Calculated properties

At the r2SCAN+rVV10 level, Rb5H3Cl2 (C2/m) shows a volume of 29.9 A^3/atom.